[HSE06 hybrid DFT] Sr2Ca6Mn8O21 in P1: calculated VBM–CBM gap = 0.00 eV
[r2SCAN+U+rVV10 shifted to the HSE06 gap] InCrBr3 in P21/c: calculated absorption onset energy minus bandgap = 0.02 eV, lowest photon energy with direct absorption coefficient α_dir ≥ 10 μm⁻¹ = 4.16 eV, direct-transition absorption coefficient α(589 nm) = 0.00 per μm, η_max of an ideal 0.5 μm thick solar cell (direct transitions only) = 12.7 %